Task: estimate the HSE result for HfTiNbN3 (space group I4mm).
Answer: density of states within about 0.2 eV of the Fermi level 0.297 states/eV per atom

Task: estimate the r²SCAN+SOC result for LaLiMgPd$_{2}$ (space group No. 22).
Answer: volume 20 Å³ per atom

Q: What does GGA-PBEsol give for AgPd$_{4}$ (space group No. 12) (remark: doubtful: it relaxed to a cell whose proportions differ from the given one's by over 8%)?
A: The density of states within about 0.4 eV of the Fermi level is 1.442 states/eV per atom.

Q: What does Stillinger-Weber (force field) give for HgZn4Te3S2 (space group P1)?
A: The volume is 26 Å³ per atom.

Q: What does HSE give for GePdRhZn (space group No. 99)?
A: The density of states within about 0.2 eV of the Fermi level is 0.374 states/eV per atom and the mean Fermi velocity is 4.821 10⁵ m/s.

Task: estimate the WC result for F$_{6}$GaNi (space group No. 148).
Answer: calculated band gap 0.0 eV

Q: What does r²SCAN give for AlCaGaTe$_{4}$ (space group No. 40)?
A: The mean electron effective mass is 0.28 electron masses.

Q: What does WC give for NiAs-type baria (+2.4% [1-100] uniaxial strain, lateral dimensions fixed)?
A: The lowest optical phonon at the zone centre (negative if imaginary) is 80.46 cm⁻¹.

Q: What does r²SCAN give for ClFeKO$_{6}$ (space group No. 149)?
A: The lowest optical phonon at the zone centre (negative if imaginary) is 106.0 cm⁻¹.

Task: estimate the HSE result for BCuHgS$_{4}$Zn (space group No. 82).
Answer: calculated band gap 1.9 eV

Task: estimate the HSE result for CSiVW (space group No. 25).
Answer: calculated band gap 0.0 eV

Q: What does r²SCAN give for BeHg$_{3}$S$_{4}$ (space group No. 121)?
A: The mean electron effective mass is 0.11 electron masses.

Task: estimate the SCAN result for LiTiPdTl (space group F-43m).
Answer: mean electron effective mass 1.75 electron masses

Q: What does r²SCAN give for hafnium germanate (space group No. 31)?
A: The lowest optical phonon at the zone centre (negative if imaginary) is 93.19 cm⁻¹.

Task: estimate the r²SCAN result for ordered W$_{0.75}$Mo$_{0.25}$ (space group No. 25).
Answer: lattice constant a 5.053 Å, lattice constant b 5.053 Å, lattice constant c 5.034 Å, density 16.73 g/cm³ and mean distance to the nearest neighbour 2.596 Å

Task: estimate the WC result for Ca$_{2}$Mg$_{3}$Pd (space group No. 166).
Answer: formation energy -0.3 eV per atom

Q: What does GGA-PBEsol give for CrMn2Si (space group Fm-3m) (on the lattice of WMn2Si)?
A: The net magnetic moment is 0.0 μB per atom.

Q: What does WC give for CHf$_{2}$O (space group No. 141)?
A: The density of states within about 0.2 eV of the Fermi level is 0.288 states/eV per atom.

Task: estimate the r²SCAN result for RhV$_{4}$ (space group No. 87).
Answer: lowest optical phonon at the zone centre (negative if imaginary) 173.3 cm⁻¹

Q: What does r²SCAN give for TaTiW (space group No. 38)?
A: The formation energy is 0.0 eV per atom.

Task: estimate the r²SCAN+rVV10 result for Cu$_{2}$MgSe$_{4}$Si (space group No. 121).
Answer: formation energy -0.6 eV per atom

Q: What does GGA-PBEsol give for BiGaS$_{3}$ (space group No. 11) (remark: doubtful)?
A: The static dielectric constant is 41.

Task: estimate the GGA-PBEsol result for Ag$_{3}$Ga (space group No. 187) (remark: without LO-TO splitting).
Answer: highest zone-center phonon frequency 194 cm⁻¹

Q: What does HSE give for Au3InSnBi (space group R3)?
A: The volume is 23 Å³ per atom.